Compound  Space group  Case  Theory  Remark  Result  experiment
Pb3S2Se  Immm  (010) surface, 12.0 Å film  DFT-LDA  doubtful: it includes the strain energy of another functional's geometry  surface energy 0.30 J/m2  -
C4 Mo1 Si3  Cm, monoclinic  Ga substitutional on Si (site 5 of 6), sublattice concentration 1/12  GGA-PBE  -  substitution energy 1.28 eV  -
C1 Ge4 Si5(100) slab  Imm2, orthorhombic  5.6 Å slab  r2SCAN meta-GGA  doubtful: it includes the strain energy of another functional's geometry  surface energy 1.16 J/m2  -
Cd1 O2 Pd1(110) slab  Pmna, orthorhombic  3.5 Å slab  GGA-PBE  -  ionization energy 5.47 eV  -
Ga6P5As  P3m1  Si substituting for P (site 1 of 5), 6.67% Si  GGA-PBEsol  -  lattice constant a 3.878 Å; lattice constant c 18.95 Å; mean distance from the doped site to its 4 nearest neighbours 2.370 Å; change in volume per atom 0.391 %  -
Mo1 Ru1(11-20) slab  P-6m2, hexagonal  6.9 Å slab  GGA-PBE  -  work function 4.14 eV  -
Al1 Mo1 Ti2(110) slab  Fm-3m, cubic  6.7 Å slab  GGA-PBE  doubtful: it includes the strain energy of another functional's geometry  surface energy 2.07 J/m2  -
Al2 Co1 Cu1 Ru2(100) slab  Cmmm, orthorhombic  6.2 Å slab  r2SCAN meta-GGA  -  net moment 0.50 μB/atom  -
Ge2 Ir1 Pt1(100) slab  Pmn21, orthorhombic  9.1 Å slab  DFT-LDA  -  surface energy 1.94 J/m2  -
Mo1 Se1 Te1  P-6m2, hexagonal  neutral missing Mo atom (next to 6 Te), periodic cell with 24 atoms  PBE+D3(BJ)  -  mean outward shift of the defect site's first shell of neighbours -0.107 Å; largest shift of a host atom 0.108 Å  -
Hf3TaTi4Si8  Pm  -  GGA-PBEsol  -  density of states within about 0.4 eV of the Fermi level 0.393 states/eV per atom  -
O8 Sn3 Ti1  R-3, rhombohedral  -  HSE06 hybrid DFT  doubtful: it includes the strain energy of another functional's geometry  energy of mixing from SnO2 and TiO2 in the Pa-3 structure 5.207 meV/atom  -
N3 Ta1 W2  P-62m, hexagonal  -  GGA-PBEsol  doubtful  density of states within about 0.2 eV of the Fermi level 0.458 states/eV per atom  -
O3 Pb1 V1  P4mm, tetragonal  neutral missing O atom (2-fold site), periodic cell with 30 atoms  GGA-PBEsol  -  mean outward shift of the defect site's first shell of neighbours 0.180 Å; largest shift of a host atom 0.217 Å  -
Bi1 Na1 S1 Se1  R3m, rhombohedral  -  GGA-PBE  -  calculated band gap 1.30 eV  -
As1 Bi2 Cl3 Pb2 Sr2  Cm, monoclinic  -  GGA-PBE  -  mean distance from As to its 6 nearest neighbours 3.194 Å; mean distance from Bi to its 6 nearest neighbours 3.321 Å  -
Pd2 Pt2 S4 Se1 Te3  -  2D form  HSE06@PBE  doubtful  ionization energy 5.66 eV  -
ordered Mg0.5Zn0.5O  R3m, rhombohedral  Mn substitutional on Zn, sublattice concentration 1/7  PBE+U  -  net spin moment of the cell 5 μB; largest spin moment on one atom 4.653 μB  -
Cd6 Se5 Te1  P1, triclinic  neutral missing Cd atom (site 6 of 6), pure-element reservoirs, 24-atom supercell  GGA-PBE  doubtful: it includes the strain energy of another functional's geometry  defect formation energy 2.96 eV  -
Bi1 Sb3 Se3 Te3  Cm, monoclinic  -  HSE06@PBE  doubtful: the step to a band edge, which was taken from another method's bands, may not hold here  calculated gap between filled and empty levels 0.000 eV  -
wurtzite GaN  P63mc  (10-10) surface, 5.5 Å film  GGA-PBEsol  -  ionization energy 5.79 eV  GaN (P63mc): ionisation energy = 7.5 eV (p-type; sum of electron affinity and band gap)
Ge3 La1 Rh1(100) slab  I4mm, tetragonal  6.7 Å slab  GGA-PBE  -  mean distance to the nearest neighbour 2.599 Å; distance between the film's outermost nuclei 4.683 Å; shortest distance between two atoms 2.381 Å  -
tetragonal molybdenum dioxide(100) slab  -  4.7 Å slab  GGA-PBE  doubtful: the cells may be in different spin or electronic states, so their differences needn't come from the stated change  net moment 0.49 μB/atom  -
Zr2Se3S  Cm  -  PBE+D3(BJ)  -  mean spacing of the layers 5.980 Å  -
Nb5Se2S2  C2/m  (001) surface, 6.9 Å film  WC  -  density of states within about 0.2 eV of the Fermi level 0.676 states/eV per atom  -
trigonal barium disilicide(11-20) slab  P-3m1, trigonal  12.2 Å slab  PET-OMAD-S (machine-learned potential)  -  surface energy 0.52 J/m2  -
alpha-magnesium metal  -  -  GGA-PBEsol  -  lattice constant a 3.175 Å; lattice constant c 5.153 Å  a = 3.209, c = 5.21 Å (298 K)
Ce1 Hf3 O8  Pm-3m, cubic  -  GGA-PBE  -  static permittivity 45.7  -
chalcopyrite ZGP  I-42d, tetragonal  Ga substitutional on Ge, sublattice concentration 1/8  DFT-LDA  -  lattice constant a 5.364 Å; lattice constant c 10.71 Å; mean distance from the doped site to its 4 nearest neighbours 2.324 Å; change in volume per atom -0.111 %  -
ordered Sn0.25Si0.75  Pmma, orthorhombic  -  GGA-PBEsol  -  density of states within about 0.2 eV of the Fermi level 0.154 states/eV per atom  -
Ge1 S1 Se1  P3m1, trigonal  -  RPBE+D3  -  energy of formation -0.19 eV/atom  -
Au3 Pd1(100) slab  I4/mmm, tetragonal  4.1 Å slab  r2SCAN meta-GGA  -  work function 5.40 eV  -